DFT results

compound	space group	method	result	measured
BeSe	P4_2/mnm	DFT-r2SCAN	ρ 4.058 g cm⁻³; ⟨dNN⟩ 2.213 Å; a-axis length 6.268 Å; c 3.666 Å; ⟨d⟩ from the Se site to its 4 NNs 2.237 Å	BeSe (sphalerite, F-43m): density 4.315 g/cm³
VGe2W3	P4/mmm	DFT-r2SCAN	ρ 13.85 g cm⁻³; ⟨dNN⟩ 2.690 Å; a-axis length 3.256 Å; c 8.455 Å; ⟨d⟩ from the Ge site to its 14 NNs 2.888 Å	-
Sn4Ge7C	P3m1	DFT-PBEsol	ρ 5.606 g cm⁻³; ⟨dNN⟩ 2.449 Å; a-axis length 4.061 Å; c 20.64 Å; ⟨d⟩ from the C site to its 4 NNs 2.285 Å	-
Mg2HgI6	C2/m	r2SCAN+rVV10	ρ 5.307 g cm⁻³; ⟨dNN⟩ 2.938 Å; a-axis length 18.40 Å; b 4.191 Å; c 8.433 Å; angle between the a and c axes of the conventional cell 103.5 °	-